We ran PBE on TaWMoP3 (space group #156) (under uniaxial strain of +4.5% in the [0001] direction) (remark: doubtful: the k-mesh, or the interpolation on it, may be too coarse) and found that its density of states within about 0.2 eV of the Fermi energy is 0.424 states/eV per atom. We ran PBE on HfVSi4 (space group #38) (at the lattice parameters of HfTiSi4) and found that its density of states within about 0.2 eV of the Fermi energy is 0.636 states/eV per atom.